monoclinic hafnia, hafnium-site aluminum next to hafnium-site lutetium by r2SCAN (remark: the host may rearrange around Al_Hf–Lu_Hf(0)) → trap level E<sub>t</sub> − E<sub>v</sub> (0/2-) 0.43 eV
In<sub>2</sub>Li<sub>2</sub>SiSe<sub>6</sub> in Cc, monoclinic, interstitial hydrogen atom, in the growth that favours it most by r²SCAN+rVV10 with HSE06 band edges → formation energy at the VBM for charge state +1 0.07 eV, formation energy at the VBM for charge state 0 2.16 eV, formation energy at the VBM for charge state -1 3.99 eV
GaInCuAgTe<sub>4</sub> in I-4, tetragonal, tellurium-site fluorine by DD-RSH-CAM → trap level E<sub>t</sub> − E<sub>v</sub> (+/-) 0.76 eV, trap depth E<sub>c</sub> − E<sub>t</sub> (+/-) 0.64 eV
bixbyite yttria, yttrium-site hafnium next to an yttrium vacancy defect by r2SCAN (remark: the host may rearrange around Hf_Y–v_Y(+2); the host may rearrange around v_Y(+1)) → pair binding energy (Hf<sub>Y</sub><sup>•</sup> + Vac<sub>Y</sub><sup>•</sup> -> (Hf<sub>Y</sub>-Vac<sub>Y</sub>)<sup>••</sup>, isolated defects minus complex) 0.06 eV
ZnBeSi<sub>2</sub>As<sub>4</sub> in I-4, tetragonal, silicon vacancy defect, site 2b at 0 0 0.5, in the growth that favours it most by r²SCAN with HSE06 band edges (remark: further charges may be stable) → ΔH<sub>f</sub> (E<sub>F</sub> = E<sub>VBM</sub> + E<sub>g</sub>/2) 2.13 eV
Ca1.5Sr2.5IrO6 in R-3c, random alloy by r2SCAN → E<sub>mix</sub> 3.9 meV per atom, mixing enthalpy interaction parameter 0.046 eV per shared site, net spin moment m<sub>s</sub> 0.09 μ_B/atom, theoretical density 6.09 g/cc, relative volume of mixing ΔV<sub>mix</sub>/V<sub>Vegard</sub> 0.4 %
(Bi<sub>x</sub>Sb<sub>1−x</sub>)<sub>2</sub>Te<sub>3</sub> (x = 0.3665) in R-3m, rhombohedral, random solid solution by r²SCAN+rVV10 → formation energy -0.18 eV atom⁻¹
copper (Cu) in Fm-3m, cubic, (111) slab, Cu-terminated, with Cu beneath by r2SCAN → outward relaxation of surface Cu atoms relative to the slab center -0.01 Å
C<sub>13</sub>H<sub>9</sub>MnNO<sub>5</sub> in Imma, orthorhombic, (110) slab, terminated by 3 H (out of C<sub>2</sub>H<sub>3</sub>), with O, 2 C (out of 3 C), CONH, H, 3 C, C<sub>2</sub>H<sub>2</sub> (out of C<sub>2</sub>H<sub>3</sub>) and C beneath, from the bulk band edges by r²SCAN+rVV10 → ionization potential (IP) 4.73 eV
auric oxide (Au<sub>2</sub>O<sub>3</sub>) in Fdd2, orthorhombic, oxygen-site carbon, site 16b at 0.02 0.33 0.13, in equilibrium with the phases into which the crystal would decompose by r²SCAN with HSE06 band edges (remark: further charges may be stable) → ΔH<sub>f</sub> (E<sub>F</sub> = E<sub>VBM</sub> + E<sub>g</sub>/2) 6.80 eV
NiLaSi in I4<sub>1</sub>md, tetragonal, neutral silicon vacancy defect, Si-rich by r2SCAN → defect formation energy without geometry optimisation 2.76 eV, change in total magnetic moment 0.0 μB
rutile tin dioxide by r2SCAN → energy above the hull (EAH) 0.0 meV per atom, cohesive energy 4.85 eV atom⁻¹, theoretical density 6.90 g/cc, formation energy with SOC -1.861 eV atom⁻¹; vs experimental value: cohesive energy 4.77 eV per atom (tetragonal, atomization enthalpy at 298 K, thermochemical cycle), density 7 g/cm³ (tetragonal), formation enthalpy -580.7 kJ/mol (tetragonal, 298 K)
theta-aluminum oxide in C2/m, monoclinic, oxygen-site fluorine next to oxygen-site fluorine by r2SCAN → trap level E<sub>t</sub> − E<sub>v</sub> (2+/0) 4.50 eV, trap level E<sub>t</sub> − E<sub>v</sub> (0/-) 5.29 eV, trap level E<sub>t</sub> − E<sub>v</sub> (-/2-) 5.72 eV
Cu2ZnSnSeS3 in P1, Sn vacancy, in the growth that favours it most by r²SCAN with HSE06 band edges (remark: further charges may be stable) → formation energy at the VBM for charge state +2 2.55 eV, formation energy at the VBM for charge state +1 2.78 eV, formation energy at the VBM for charge state 0 3.43 eV, formation energy at the VBM for charge state -1 4.32 eV, formation energy at the VBM for charge state -2 4.61 eV, formation energy at the VBM for charge state -3 5.96 eV
Lu<sub>2</sub>Ti<sub>1.8</sub>Sn<sub>0.2</sub>O<sub>7</sub> in Fd-3m, cubic, random solid solution by r2SCAN (remark: The cell didn't keep the structure that is given, since the atoms of one kind of site moved 0.20 Å together, so its values are those of a distorted form) → average Ti–O bond length 1.95 Å, average Sn–O bond length 2.04 Å
h-boron nitride in P6<sub>3</sub>/mmc, hexagonal, neutral boron vacancy defect, B-rich by r²SCAN+rVV10 → defect formation energy without geometry optimisation 10.78 eV, change in total magnetic moment 1 μB